First-principles data

Q: What does PBEsol give for an indium-for-tin substitution (In_{Sn}) (site 2 of 2) in ordered Sn0.75Ge0.25O2 in C222 (1/9 substitution)?
A: The net μ_spin per cell is 1 Bohr magnetons and the maximum spin magnetic moment on a single atom is 0.101 Bohr magnetons.

Q: What does HSE06 give for a silver-for-nickel substitution (Ag_{Ni}) in NiLaO2 in P4/mmm (1/8 substitution)?
A: The net μ_spin per cell is 6.904 Bohr magnetons and the maximum spin magnetic moment on a single atom is 1.264 Bohr magnetons.

Q: What does BEEF-vdW give for an aluminum-for-silicon substitution (Al_{Si}) in FeCu2SiSe4 in Fmm2 (1/4 substitution) (remark: doubtful)?
A: The net μ_spin per cell is 0.111 Bohr magnetons and the maximum spin magnetic moment on a single atom is 3.154 Bohr magnetons.

Task: estimate the LDA result for a neutral copper interstitial defect (Cu_{i}) in Al6GaYN8 in P-42m (cell size N_atoms = 32) (remark: doubtful).
Answer: net μ_spin per cell 0.001 Bohr magnetons and maximum spin magnetic moment on a single atom 0.000 Bohr magnetons

Q: What does HSEsol give for a neutral Bi interstitial in BaLaFeBiO6 in Cm (30-atom cell)?
A: The net μ_spin per cell is 13 Bohr magnetons and the maximum spin magnetic moment on a single atom is 3.967 Bohr magnetons.

Task: estimate the r2SCAN-L result for a neutral gallium vacancy defect (Vac_{Ga}) in GaAgSe2O8 in C2/m (cell size N_atoms = 48).
Answer: net μ_spin per cell 3 Bohr magnetons and maximum spin magnetic moment on a single atom 0.408 Bohr magnetons

Q: What does LDA give for Zn substituting for Al in AgAlSiS4 in I-4 (1 in 5) (remark: doubtful)?
A: The net μ_spin per cell is 0.008 Bohr magnetons and the maximum spin magnetic moment on a single atom is 0.001 Bohr magnetons.

Q: What does r2SCAN+rVV10 give for a bismuth-for-magnesium substitution (Bi_{Mg}) (site 2 of 2) in ordered Mg0.4Zn0.6S0.2Se0.8 in R3m (1/8 substitution)?
A: The net μ_spin per cell is 1 Bohr magnetons and the maximum spin magnetic moment on a single atom is 0.313 Bohr magnetons.

Task: estimate the r2SCAN result for a neutral barium vacancy defect (Vac_{Ba}) in IrBa2O4 in P4/mmm (cell size N_atoms = 28) (remark: not the ground state; doubtful).
Answer: net μ_spin per cell 10 Bohr magnetons and maximum spin magnetic moment on a single atom 1.075 Bohr magnetons

Task: estimate the PBEsol result for a vanadium-for-mercury substitution in cinnabar (HgS) in P3_221 (1/12 substitution).
Answer: net μ_spin per cell 2.999 Bohr magnetons and maximum spin magnetic moment on a single atom 2.941 Bohr magnetons

Task: estimate the PBEsol result for a neutral cesium vacancy defect (Vac_{Cs}) (9-fold site) in ordered CsSrAs0.5Sb0.5 in P4mm (cell size N_atoms = 24) (remark: doubtful: the moment doesn't fit the electron count, so bands are partly filled on this k-mesh).
Answer: net μ_spin per cell 0.687 Bohr magnetons and maximum spin magnetic moment on a single atom 0.062 Bohr magnetons

Task: estimate the r2SCAN+D4 result for a neutral zinc vacancy defect (Vac_{Zn}) in ZnAgRbS2 in Cmme (cell size N_atoms = 40) (remark: doubtful: the moment doesn't fit the electron count, so bands are partly filled on this k-mesh).
Answer: net μ_spin per cell 0.997 Bohr magnetons and maximum spin magnetic moment on a single atom 0.072 Bohr magnetons

Q: What does PBEsol give for a neutral hydrogen vacancy defect (Vac_{H}) in PdRb2H6 in Fm-3m (cell size N_atoms = 36)?
A: The net μ_spin per cell is 1 Bohr magnetons and the maximum spin magnetic moment on a single atom is 0.169 Bohr magnetons.

Task: estimate the HLE16 result for a silicon-for-aluminum substitution (Si_{Al}) in AlAgSe2 in P4_2/m (1/8 substitution).
Answer: net μ_spin per cell 0.992 Bohr magnetons and maximum spin magnetic moment on a single atom 0.227 Bohr magnetons

Q: What does r2SCAN+rVV10 give for a phosphorus-for-sulfur substitution (P_{S}) (site 3 of 3) in AlNiLa3S7 in P6_3 (1/28 substitution) (remark: not the ground state)?
A: The net μ_spin per cell is 9 Bohr magnetons and the maximum spin magnetic moment on a single atom is 1.419 Bohr magnetons.

Q: What does r2SCAN+D3(BJ) give for a neutral strontium vacancy defect (Vac_{Sr}) (5-fold site) in Sn3Sr5 in Fmmm (cell size N_atoms = 32) (remark: doubtful: the moment doesn't fit the electron count, so bands are partly filled on this k-mesh)?
A: The net μ_spin per cell is 2.25 Bohr magnetons and the maximum spin magnetic moment on a single atom is 0.165 Bohr magnetons.